First-principles data

According to PBEsol+DMFT, Mn5CuS8 (F-43m) has a maximum dynamically screened moment of a d shell in the paramagnetic state of 3.755 Bohr magnetons and a highest instantaneous on-site magnetic moment of the d electrons of 3.900 Bohr magnetons.
According to PBEsol+DMFT, the (11-20) Ni2ScSb surface (P63/mmc) (film thickness 10.5 Å) has a maximum dynamically screened moment of a d shell in the paramagnetic state of 0.071 Bohr magnetons, a highest instantaneous on-site magnetic moment of the d electrons of 0.978 Bohr magnetons and a quasi-particle mass in units of the bare band mass of 1.248.
According to PBEsol+DMFT, the (0 1 0) In2Rh3Mg surface (Cmmm) (film thickness 6.7 Å) has a maximum dynamically screened moment of a d shell in the paramagnetic state of 0.094 Bohr magnetons, a highest instantaneous on-site magnetic moment of the d electrons of 1.116 Bohr magnetons and a quasi-particle mass in units of the bare band mass of 1.165.
According to PBEsol+DMFT, the (1 1 0) CuPt2Co2 surface (Imm2) (film thickness 4.3 Å) has a maximum dynamically screened moment of a d shell in the paramagnetic state of 1.576 Bohr magnetons, a highest instantaneous on-site magnetic moment of the d electrons of 1.888 Bohr magnetons and a quasi-particle mass in units of the bare band mass of 3.993.
At the PBEsol+DMFT level, Al substituting for Si (site 2 of 3) in La2VPt3Si4 (P-4m2) (1 in 16) shows a maximum dynamically screened moment of a d shell in the paramagnetic state of 1.579 Bohr magnetons and a highest instantaneous on-site magnetic moment of the d electrons of 2.428 Bohr magnetons.
At the PBEsol+DMFT level, neutral H at an interstitial site (H_i) in VTaSi (P-62m) (simulation box of 27 atoms) shows a maximum dynamically screened moment of a d shell in the paramagnetic state of 0.520 Bohr magnetons and a highest instantaneous on-site magnetic moment of the d electrons of 1.908 Bohr magnetons.
According to PBEsol+DMFT, SnIrFe6 (C2/m) has a maximum dynamically screened moment of a d shell in the paramagnetic state of 2.356 Bohr magnetons and a highest instantaneous on-site magnetic moment of the d electrons of 2.644 Bohr magnetons.
At the PBEsol+DMFT level, C substituting for N (next to 3 Ta and 3 V) in TaNbV2N4 (P-6m2) (1 in 16) shows a maximum dynamically screened moment of a d shell in the paramagnetic state of 0.172 Bohr magnetons and a highest instantaneous on-site magnetic moment of the d electrons of 1.708 Bohr magnetons.